DFT results

HSE06 hybrid DFT predicts that monoclinic Cd₂Sn₂PSb₃ [C2] has a calculated maximum gap around the Fermi energy of 0.362 eV and a calculated energy gap between occupied and unoccupied states of 0.362 eV.
r2SCAN meta-GGA predicts that a (101̄0)-oriented surface of hexagonal Ca₂CuAl₃ [P6₃/mmc] (14.5 Å film) has a surface formation energy of 0.91 J m⁻².
rev-vdW-DF2 predicts that tetragonal Pt₄Au [I4/m] has a D(E) averaged from about 0.2 eV below to about 0.2 eV above EF of 1.447 states/eV per atom.
MS-B86bl gives tetragonal Ca₂RuPt₃Si₄ [P4̄m2] a D(E) averaged from about 0.4 eV below to about 0.4 eV above EF of 0.368 states/eV per atom.
HSE06 hybrid DFT gives Mg substituting for Cu in Cu3N [Pm-3m] (1 in 24) a calculated maximum gap around the Fermi energy of 0.811 eV and a calculated energy gap between occupied and unoccupied states of 0.000 eV. In experiments on undoped Cu3N (Pm-3m), the band gap is 1.75 eV.
MACE-MPA-0 (machine-learned potential) predicts that rhombohedral Ti₂Co₃Ir [R3̄m] has a VRH shear modulus G of 77.61 GPa, an E_Hill of 207.5 GPa, a maximum zone-centre phonon frequency ω_max of the modelled cell of 369.4 cm^-1, a Poisson's ratio from the Hill-averaged bulk and shear moduli of 0.337, a vL (polycrystal) of 5.709 km s⁻¹ and a transverse acoustic velocity vT in polycrystalline form of 2.831 km s⁻¹.
optB88-vdW predicts that a neutral Zr vacancy defect (Vac_Zr) in monoclinic ScZrCoSi₂ [C2/m] (30-atom cell) has a D(E) averaged from about 0.4 eV below to about 0.4 eV above EF of 0.642 states/eV per atom.
DFT (PBEsol) predicts that cubic YFeF₆ [Fm3̄m] has a bulk modulus of 90 GPa.
HISS gives a (112̄0)-oriented surface of rhombohedral potassium hexafluoroiridate(V) (KIrF₆) [R3̄m] (7.6 Å film) a calculated electronic band gap of 3.02 eV.
HISS gives a (110)-cut slab of Mn₄FePtNi₄ (about 9 Å thick (on the ordered crystal's own axes)) a work function φ of 3.73 eV.
HSE06 hybrid DFT predicts that Sc4Sb3AsO12 [R3m] has a ΔH_mix relative to ScAsO₃ (R3m) and ScSbO₃ (R3m) of 2.179 meV per atom.
MS-B86bl predicts that Se on the O site (Se_O) (3-fold site) in rhombohedral Na₂MnTeO₆ [R3] (1 in 24) (remark: doubtful: it includes the strain energy of another functional's geometry) has a substitution energy of 3.14 eV.
PET-OMat-S (machine-learned potential) gives a neutral W-on-Ta antisite in TaW2Mo3 [P4/mmm] (24-atom cell, from the pure elements) an E_form of 0.42 eV.
TM gives tetragonal Sr₃CaZr₄O₁₂ [P4̄2m] an effective mass of electrons of 0.76 m_0.
DFT (PBEsol) gives the (100) surface of Tl2PtCl5Br [I4mm] (13.8 Å film) a surface formation energy of 0.09 J m⁻².
DFT (PBEsol) gives In substituting for Ge (9-fold site) in ScNi6Ge4 [P-6m2] (1 in 12) (remark: doubtful: the average over energy may be far from the value at the Fermi level itself, and can even change the other way) a D(E) averaged from about 0.4 eV below to about 0.4 eV above EF of 0.511 states/eV per atom.